Computed values

| Crystal | Space group | System | Functional | Remark | Result |
|---|---|---|---|---|---|
| an adlayer of PhEt on Ru(10-11) | - | 1.59 nm² cell, PhEt: ethylbenzene | rev-vdW-DF2 | not checked against measurements | average adsorption energy per adsorbate at a coverage of 0.6 nm⁻² (negative if bound) -2.85 eV; average adsorption energy per adsorbate at a coverage of 1.3 nm⁻² (negative if bound) -2.74 eV; average adsorption energy per adsorbate at a coverage of 1.9 nm⁻² (negative if bound) -2.63 eV; average adsorption energy per adsorbate at a coverage of 2.5 nm⁻² (negative if bound) -2.46 eV |
| a-InZnO (In:Zn = 1:5) | - | 11 O atoms (those within 4 Å of the defect) at an O vacancy (charge 0; the missing O was bonded to 1 In and 3 Zn; nearest metals Zn at 1.7 Å, Zn at 1.8 Å, Zn at 2.1 Å, In at 2.2 Å and Zn at 2.9 Å) | r2SCAN | not checked against measurements; a learned potential made the glass; it may ionize in a larger cell | mean O 1s binding energy shift in the initial-state approximation, relative to the same atoms without the defect 0.13 eV |
| slab model of the orthorhombic Pca21 Hf$_{0.5}$Zr$_{0.5}$O$_{2}$ (011) surface (free-standing, 8 cation layers) | - | polar axis c, Hf and Zr in alternate planes, with 2 × (OH⁻ added on the positive face and H⁺ added on the negative face) per 37 Å² cell | one-shot HSE06 on r²SCAN+rVV10 orbitals and geometries | not checked against measurements; sensitive to the arrangement of H; the k-mesh can miss a band edge | E$_{vac}$ − E$_{CBM}$(bulk) at the positive polar face 1.07 eV; electron affinity of the P− face measured from the bulk E$_{C}$ 0.22 eV |
| Pca2₁ ZrO$_{2}$ with In on 3.12% and Ta on 3.12% of the cation sites | - | stress-free, one quasi-random Zr30InTaO64 cell, lowest unconstrained path found for polarization reversal in 32 formula units | r²SCAN+rVV10 | - | volume per cation site (TS) 33.91 Å3; theoretical E$_{gap}$ (at the transition state) 4.39 eV |
| gaseous Si(vinyl) | - | name: vinylsilicon | r²SCAN-D4//ωB97X-D3(BJ) | not checked against measurements | ionization energy without geometry relaxation 7.22 eV; first adiabatic ionization energy 6.96 eV; EA_v 1.24 eV; adiabatic electron affinity (AEA) 1.27 eV; vertical electron detachment energy of the anion 1.31 eV |
| gas-phase reaction Hf(iBu)(OMe)3 → HfH(OMe)3 + Me2C=CH2 | - | - | transition-state theory on PBE0-D3(BJ) | not checked against measurements | decadic logarithm of k∞ in s⁻¹ at a temperature of 200 °C -1.7; decadic logarithm of k∞ in s⁻¹ at a temperature of 300 °C 0.9; decadic logarithm of k∞ in s⁻¹ at a temperature of 400 °C 2.8 |
| Te–Cs pair (neutral atoms, isolated) | - | lowest electronic state found, head-on collision, by centre-of-mass energy | scalar-relativistic LDA | not checked against measurements | r$_{min}$ at 1 eV 2.289 Å; r$_{min}$ at 3 eV 2.172 Å; r$_{min}$ at 10 eV 1.942 Å; r$_{min}$ at 30 eV 1.658 Å; r$_{min}$ at 100 eV 1.321 Å; r$_{min}$ at 300 eV 1.025 Å |
| cubic C | Fd$\bar{3}$m, cubic | in shear on (001) along [110], other stresses relaxed | r2SCAN | - | lowest phonon frequency at 14% shear strain (small-supercell wavevectors, translational modes excluded, negative if imaginary) 18.10 THz; lowest phonon frequency at 17.5% shear strain (small-supercell wavevectors, translational modes excluded, negative if imaginary) 16.20 THz |
| bond scission of adsorbed CH$_{3}$CH$_{2}$CH$_{2}$CH$_{2}$ that gives CH$_{3}$CH$_{2}$CHCH$_{2}$* and H* on rhodium (111) | - | - | RPBE//rev-vdW-DF2 | - | forward barrier E$_{a}$,fwd, referenced to the adsorbed reactant 0.50 eV |
| a-In–Ga–Zn–O with cation ratio In:Ga:Zn = 1:1:4 | - | O atom (neighbours Zn at 1.96 Å (which has 4 O), Zn at 1.97 Å (4 O), Zn at 2.01 Å (4 O), In at 2.22 Å (6 O)), defect-free, quenched sample 1, 1 eV broadening, energy scale calibrated to ZnO's measured peak | r²SCAN with a full core hole | not checked against measurements; a learned potential made the glass | oxygen K-edge photoabsorption cross section at peak 1 of 4 0.77 Mb; X-ray absorption cross-section σ at the 2nd of 4 O K-edge peaks 0.91 Mb; σ$_{abs}$ at the 3rd of 4 O K-edge peaks 0.81 Mb; O K-edge XAS intensity at the top of peak 4 of 4 (as a cross section) 0.44 Mb |
| antipolar o-Hf$_{0.5}$Zr$_{0.5}$O$_{2}$ (Pbca) containing 12.5% Al and 6.25% Ti on a cation basis plus compensating V_O on 3.12% of the O sublattice | - | stress-free, one quasi-random Hf13Zr13Al4Ti2O62 cell | r²SCAN+rVV10 | - | average effective coordination number of Al 5.1; mean bond length of aluminum atoms 1.899 Å; average effective coordination number of Hf 6.6; mean bond length of hafnium atoms 2.124 Å; average effective coordination number of Zr 6.6; mean bond length of zirconium atoms 2.135 Å |
| a-In–Ga–Zn–O with cation ratio In:Ga:Zn = 5:1:3 | - | In atom (bonded to 5 O; 3.88 Å from the defect) at interstitial H (charge -1; as a hydroxyl; nearest metals Zn at 2.4 Å, In at 2.6 Å, In at 2.7 Å, In at 2.7 Å and In at 2.8 Å) | HSE06 on r²SCAN geometries | such values missed their lab check, which had only other elements; a learned potential made the glass; it may ionize in a larger cell; metals trap two of the electrons, and in HSE06 such forms are almost never as stable as charge +1 | ¹¹⁵In quadrupolar coupling constant C_Q 179 MHz |
| cation–anion codoped Pca2₁ ZrO$_{2}$ (Al on 3.12% of cation sites, F on 1.56% of anion sites) | - | stress-free, one quasi-random Zr31AlO63F cell | LDA | not checked against measurements | a 5.214 Å; lattice parameter b 5.005 Å; unit-cell dimension along the c axis 5.028 Å |
| underdense amorphous InGaZnO$_{4}$ of density 5.53 g/cm³ | - | O atom (neighbours In at 2.09 Å (which has 6 O), In at 2.09 Å (6 O), In at 2.16 Å (6 O)), defect-free, quenched sample 3, 1 eV broadening, energy scale calibrated to ZnO's measured peak | r²SCAN with a full core hole | not checked against measurements; a learned potential made the glass | oxygen K-edge photoabsorption cross section at peak 1 of 3 1.35 Mb; X-ray absorption cross-section σ at the 2nd of 3 O K-edge peaks 0.83 Mb; σ$_{abs}$ at the 3rd of 3 O K-edge peaks 0.39 Mb |
| Si$_{3}$N$_{4}$ | - | recoiling Si atom, β-Si3N4 structure, bonded to 4 N, 182-atom cell at 0 K, kicked about 3° off [11-20], 25° from pointing at a bonded neighbour, on a line that passes 0.7 Å from the N atom 1.6 Å ahead | r²SCAN molecular dynamics | not checked against measurements | displacement threshold T$_{d}$ for residual damage of any type 37.4 eV; minimum recoil energy to create a vacancy–interstitial pair of either the recoiling atom or another atom 37.4 eV |
| wurtzite AlN with 27.1% Sc on the cation sublattice | - | stress-free, one quasi-random Al35Sc13N48 cell, single domain | PBEsol | - | elastic tensor component C$_{11}$ 308 GPa; elastic tensor component C$_{12}$ 145 GPa; elastic tensor component C$_{13}$ 130 GPa; elastic tensor component C$_{33}$ 218 GPa; elastic tensor component C$_{44}$ 97 GPa |